Calculated properties

With HSE06 on r2SCAN+rVV10 geometries, we obtain for a slab model of the monoclinic HfO2 (010) surface (P21/c, free-standing, 6 cation layers) (uncapped, lattice free to relax in plane, pre-relaxation areas) (remark: not checked against measurements) a surface energy per unit area (mean of both faces) of 1.38 J/m2, a total energy relative to the bulk m-phase (P21/c) of 378.9 meV per cation and a magnitude of the vacuum-level step across the film of 0.00 eV.